{"compound": "Mg2SrN2", "space_group": "P-3m1", "system": "(01-11) slab", "method": "DFT-r2SCAN", "surface energy [J/m²]": 0.84}